{"compound": "YRu2GeSi", "space_group": "No. 107", "method": "optB88-vdW", "remark": "doubtful: it includes the strain energy of another functional's geometry", "formation energy [eV/atom]": -0.69}
{"compound": "Sr2Pb4O4Br3Cl", "space_group": "No. 1", "method": "r2SCAN+rVV10", "formation energy [eV/atom]": -1.90}
{"compound": "Ba3AuAg3", "space_group": "No. 12", "method": "optB88-vdW", "remark": "doubtful: it includes the strain energy of another functional's geometry", "formation energy [eV/atom]": -0.47}
{"compound": "TaNb12Sb3", "space_group": "No. 47", "method": "PET-OMat-S (machine-learned potential)", "formation energy [eV/atom]": -0.19}
{"compound": "MgBe2Zn2S5", "space_group": "No. 160", "method": "HSE06", "formation energy [eV/atom]": -1.10}
{"compound": "SrPtTeO6", "space_group": "No. 149", "method": "r²SCAN", "formation energy [eV/atom]": -1.57}
{"compound": "Pd8Si", "space_group": "No. 139", "method": "SOGGA", "formation energy [eV/atom]": -0.25}
{"compound": "Y3MnAl3Si2", "space_group": "No. 189", "method": "HSE06", "remark": "not the ground state; doubtful: it includes the strain energy of another functional's geometry", "formation energy [eV/atom]": -0.62}
{"compound": "Mg3HgSSe3", "space_group": "Pm", "method": "MACE-MPA-0 (machine-learned potential)", "formation energy [eV/atom]": -1.01}
{"compound": "cubic Y2O3", "space_group": "No. 206", "method": "LDA", "remark": "doubtful: it includes the strain energy of another functional's geometry", "formation energy [eV/atom]": -4.05, "observed": "formation enthalpy = -1905.3 kJ/mol (298 K)"}
{"compound": "In4GaAs5", "space_group": "No. 82", "method": "WC", "remark": "doubtful: it includes the strain energy of another functional's geometry", "formation energy [eV/atom]": -0.24}
{"compound": "Zr2TaMoC4", "space_group": "No. 160", "method": "HSE06", "remark": "doubtful: it includes the strain energy of another functional's geometry", "formation energy [eV/atom]": -0.66}
{"compound": "In2Al5GaSe4S4", "space_group": "Cm", "method": "r2SCAN+D3(BJ)", "formation energy [eV/atom]": -0.84}
{"compound": "Sc4TiAs5", "space_group": "No. 87", "method": "vdW-DF-cx", "remark": "doubtful: it includes the strain energy of another functional's geometry", "formation energy [eV/atom]": -1.31}
{"compound": "Hf2Pt", "space_group": "No. 227", "method": "r²SCAN", "formation energy [eV/atom]": -0.85}
{"compound": "Ca3Mg2NbO6", "space_group": "C2", "method": "OFR2", "remark": "doubtful: it includes the strain energy of another functional's geometry", "formation energy [eV/atom]": -2.53}
{"compound": "Na2TiF6", "space_group": "P-31m", "method": "PBEsol", "formation energy [eV/atom]": -3.20}
{"compound": "ZrSnO4", "space_group": "No. 51", "method": "PBEsol", "formation energy [eV/atom]": -2.59}
{"compound": "Li2HfZr3N6", "space_group": "No. 8", "method": "PET-OMat-S (machine-learned potential)", "formation energy [eV/atom]": -1.54}
{"compound": "Y2CF2", "space_group": "P-3m1", "method": "WC", "remark": "doubtful: it includes the strain energy of another functional's geometry", "formation energy [eV/atom]": -2.57}
{"compound": "Ag5PdAl", "space_group": "No. 1", "method": "r²SCAN", "formation energy [eV/atom]": -0.11}
{"compound": "Ga3NPSb", "space_group": "No. 156", "method": "LDA", "remark": "doubtful: it includes the strain energy of another functional's geometry", "formation energy [eV/atom]": -0.06}
{"compound": "Zr2VGe6", "space_group": "No. 21", "method": "HSE06", "formation energy [eV/atom]": -0.41}
{"compound": "TaIrSi", "space_group": "No. 62", "method": "PET-OMAD-S (machine-learned potential)", "formation energy [eV/atom]": -0.84}